DFT results

| Formula | Space group | Case | Theory | Remark | Result |
|---|---|---|---|---|---|
| elementary step CH3CHO* + O* → CH2CHO* + OH* on Mo(110) | - | - | optB88-vdW//rev-vdW-DF2 | the same calculation in rev-vdW-DF2 missed its lab check | transition-state energy relative to the separately adsorbed reactants 1.47 eV |
| Sn_5/W2N(001), tetragonal β-Mo2N prototype, unterminated | - | adsorption only, no surface reaction | PBEsol | the same calculation in r2SCAN+rVV10 missed its lab check; the surface is metastable, as it has a lower form; the flat form isn't level | energy of the heaped or upright form less the flat-lying form 1.13 eV |
| diamond cubic elemental silicon | Fd-3m | complex of H at an interstitial site and O at an interstitial site (H_i–O_i), charge 0, spin 1/2, about Cs symmetry, nucleus: Si with 4 Si at 2.34 to 2.36 Å, 5.67 Å from the atom with the most spin | PBEsol on HSE06 geometries | this charge is never the stable one; probably depends on the cell's size | net unpaired spin inside the atomic Voronoi polyhedron 0.005 electrons |
| slab model of the tetragonal ZrO2 (100) surface (P42/nmc, free-standing, 8 cation layers) | - | orientation given in the axes of a 3.6 × 3.6 × 5.2 Å cell, both faces clean | r2SCAN+rVV10 | not checked against measurements; the film left that phase as it relaxed, and what it became depends on the search | mean effective coordination number CN_eff for cation plane 1 from the top surface and its counterpart from the bottom surface 5.6; mean effective coordination number CN_eff for cation plane 2 from the top surface and its counterpart from the bottom surface 6.5; mean effective coordination number CN_eff for cation plane 3 from the top surface and its counterpart from the bottom surface 6.3; mean effective coordination number CN_eff for cation plane 4 from the top surface and its counterpart from the bottom surface 6.4 |